r2SCAN+rVV10 gives BaSn2P2 in R-3m, rhombohedral a volumetric mass density of 5.30 g/cc, an energy above the convex hull of competing phases of 6 meV atom⁻¹ and a cohesive energy of 3.86 eV/atom.
r2SCAN+U predicts that Fe2Ti3O8 in P43212 has a volumetric mass density of 4.19 g/cc and an energy above the convex hull of competing phases of 26 meV atom⁻¹.
r²SCAN predicts that LuY4Co4Al3 in Pmc21 has a volumetric mass density of 6.05 g/cc, an energy above the convex hull of competing phases of 87 meV atom⁻¹, a cohesive energy of 4.45 eV/atom and a density of states at the Fermi energy of 0.60 per eV per atom.
r²SCAN predicts that W5Re2C7 in Amm2, orthorhombic has a volumetric mass density of 15.89 g/cc, an energy above the convex hull of competing phases of 33 meV atom⁻¹, a cohesive energy of 7.84 eV/atom and a density of states at the Fermi energy of 0.18 per eV per atom.